{"formula": "Ni8GeSi7", "sg": "Cm", "case": "+1.6% biaxial strain in the (001) plane, other dimensions held", "xc": "PET-OMAD-S (machine-learned potential)", "energy difference ΔE with respect to the unstrained lattice [meV/atom]": 6.629, "mean biaxial stress (tension positive) [GPa]": 5.337}